Simulation summary

According to r²SCAN, a neutral gold vacancy (V_Au) (8-fold site) in AlZn2AgAu4 in #166 (32-atom supercell) has a mean outward shift of the defect site's first shell of neighbours of -0.108 Å and a largest shift of a host atom of 0.225 Å. At the rev-vdW-DF2 level, a neutral mercury-on-sulfur antisite (Hg_S) (site 1 of 4) in ZnHgCdS3 in #1 (24-atom supercell) shows a mean outward shift of the defect site's first shell of neighbours of 0.211 Å and a largest shift of a host atom of 0.401 Å. According to r²SCAN, a neutral indium-on-rhodium antisite (In_Rh) (site 1 of 3) in ordered CaRh2In0.5Ga1.5 in #115 (30-atom supercell) has a mean outward shift of the defect site's first shell of neighbours of 0.216 Å and a largest shift of a host atom of 0.233 Å. According to r²SCAN, a neutral Sn vacancy (site 3 of 4) in Ba2Ga3Sn5 in P-4m2 (30-atom cell) has a mean outward shift of the defect site's first shell of neighbours of -0.102 Å and a largest shift of a host atom of 0.148 Å.